DFT results

rutile-type WO2 (1 0 0), thickness t = 7.5 Å; DFT-PBE; surface energy γ: 1.54 J/m2
rock-salt BaS (0 0 1) (Fm-3m), thickness t = 16.1 Å; DFT (r2SCAN); surface energy γ: 0.37 J/m2
ZnHfSb2 (11-20) (R3m), thickness t = 9.0 Å; DFT-PBE; surface energy γ: -0.32 J/m2
LuScPCl (11-20) (R3m), thickness t = 5.7 Å; MACE-MPA-0 (machine-learned potential); surface energy γ: 0.94 J/m2